Simulation summary

[HSE06+D3(BJ)] SnHfS2Se2 (P3m1), tantalum at the tin position (next to 6 Se), 1-in-8 replacement: computed energy separation between the highest filled and lowest empty states = 0.000 eV